Calculated properties

We ran ωB97M-V/SMD//B3LYP-D4 on the aqueous reaction H2SO4 + Ga(OH)2(OGa(OH)2(H2O))(H2O) → S(O)2(OH)(OGa(OH)2(H2O)) + Ga(OH)3(H2O) (undissociated molecules at 1 mol/L in pure water, no explicit solvent) (remark: checked against only a few measurements) and found that its free energy of reaction ΔGr (T = 25 °C) is -17.7 kJ/mol and its change in electronic energy on reaction is -25.6 kJ/mol.
We ran RPBE on diffusion of the Si self-interstitial along the (112)[1-10] symmetric tilt grain boundary in C11b WSi2 (remark: not checked against measurements) and found that its Em along [1-10] is 1.49 eV, its Em along [11-1] is 1.08 eV, its lowest activation energy for migration along the boundary minus that in the bulk is 0.68 eV and its migration barrier in the easiest direction minus the bulk's, plus the segregation energy is -3.91 eV.
When the reaction O-H* + HfI4 → O-HfI3* + HI at a full inhibitor layer of butanethiol (bound by BuSH + OH* → C4H9S* + H2O; 3.3 per nm²), less one molecule per cell, on a-HfO2 (6.7 OH/nm²) (surface cell area 1.19 nm²) is calculated with HSE06-D3(BJ)//r2SCAN+rVV10 (remark: not checked against measurements; one patch of a glass that a learned potential made), the ΔE, separated reactants → adsorbed products is -1.31 eV.
We ran hybrid DFT (HSE06) on interstitial O atom in the vicinity of the a-HfO2/a-InGaZnO4 interface (0.5 Å into the amorphous HfO2 from interface 1, bonded to 1 O + 1 Zn at charge +2, bonded to 1 Hf + 1 In + 1 Zn at charge -2) (remark: one site in one model; the defect moves or rebonds away from this site; its depth differs with its charge) and found that its total spin moment in charge state -2 is 0.00 μB, its O–Zn bond length, the shortest bond of the O atom, in charge state -2 is 1.996 Å and its IAO partial charge on O (charge state -2) is -0.97 e.
When an O vacancy holding two H in amorphous InGaZnO4 (mean over sites) is calculated with hybrid DFT (HSE06) (remark: a learned potential made the glass; not checked against measurements), the vacancy-filling energy per H relative to H2 gas, with charge 0 empty and 0 filled and the Fermi energy at the conduction-band minimum (negative if favorable) is 0.18 eV and the vacancy-filling energy per H relative to H2 gas, with charge +2 empty and 0 filled and the Fermi energy at the conduction-band minimum (negative if favorable) is 0.07 eV.
When the Nb adatom on the Si-terminated C40 NbSi2(10-10) surface (lowest-energy surface reconstruction found within the (1×1) cell) is calculated with PBEsol + transition-state theory with r2SCAN vibrations (remark: the same calculation in r2SCAN missed its lab check on pure metals' adatoms; its lowest form is Nb on Si's site plus Si adatom; a lower path may exist), the log10 of the defect diffusivity perpendicular to [010] in cm²/s at 300 °C is -18.5, the log10 surface mass diffusivity δD [cm³/s], stoichiometric crystal, across [010], 100 °C is -53.8, the log10 surface mass diffusivity δD [cm³/s], stoichiometric crystal, across [010], 300 °C is -38.1 and the log10 surface mass diffusivity δD [cm³/s], stoichiometric crystal, across [010], 400 °C is -33.7.
When the reaction N-SiH2Cl* + N2H4 → N-SiH2(NHNH2)* + HCl (co-reactant's ligand exchange; following N-H* + SiH2Cl2 → N-SiH2Cl* + HCl; the grafted Si is bonded to one NH of the surface) on β-Si3N4(0001) with mixed NH2 (6.0 per nm²) and NH (6.0 per nm²) termination (1.50 nm² supercell) is calculated with r2SCAN+rVV10 (remark: not checked against measurements; other bonds change too), the reaction energy after desorption of the gaseous product, relative to the separated reactants is 0.47 eV, the pre-desorption reaction energy, from separated reactants to adsorbed products is -0.60 eV and the desorption energy of the gaseous product is 1.07 eV.
When interfacial Ta in the Ir(111)/Ti-TiN(111) coincidence interface (Ti-terminated TiN) (solute coverage 1 atom per 1.02 nm², 16:13 coincidence cell, 13.9° rotation, TiN strained 0.8% and 0.8%) is calculated with DFT-PBEsol (remark: the same calculation in r2SCAN missed its lab check; an idealized interface, with no sites tried inside the TiN; the conductor would break within itself first), the effect of solute on work of separation, per solute atom, Rice-Wang (positive = cohesion-enhancing, negative = embrittling), Ir-side fracture surface carrying the solute is -0.39 eV.
When gaseous Zr(NMe2) (name: (dimethylamido)zirconium) is calculated with ωB97X-D3(BJ) (remark: a ground state's spin is unsure), the Hirshfeld partial charge on zirconium is 0.12 e, the Hirshfeld charge of the dimethylamido group is -0.12 e, the Hirshfeld spin on Zr is 0.99 and the Hirshfeld spin population on the dimethylamido ligand is 0.01.
When the band of the rock of SiH3 bonded to Ge (2 modes per cell) at the reacting site after the step SiH4(g) → SiH3* + H* (at neighbouring atoms of two dimers in one row (bare Si and bare Ge)) on clean, 2×1-reconstructed (001) face of silicon (2.4 nm² surface cell) is calculated with rev-vdW-DF2 (remark: not checked against measurements; the product may have lower forms), the infrared band strength per cell for out-of-plane polarisation is 0.6 km/mol.
We ran scalar-relativistic PBE0 on an isolated system of one neutral lithium atom and one neutral strontium atom (lowest electronic state found, relative to the separated-atom limit) (remark: not checked against measurements) and found that its V(r = 0.35 Å) is 733.4 eV, its V(r = 0.4 Å) is 537.4 eV, its V(r = 0.45 Å) is 397.7 eV, its V(r = 0.5 Å) is 298.4 eV, its V(r = 0.6 Å) is 176.9 eV and its V(r = 0.7 Å) is 112.6 eV.
When an extra Mo atom in amorphous W64B20N16 (relaxed from the largest voids, mean over sites) is calculated with PBEsol on r2SCAN geometries (remark: the same calculation in r2SCAN missed its lab check; a learned potential made the glass; single hops understate the barrier to diffusion), the energy barrier of the most facile single hop is 2.42 eV and the solution energy at the easiest hop's saddle against bulk Mo is 2.83 eV.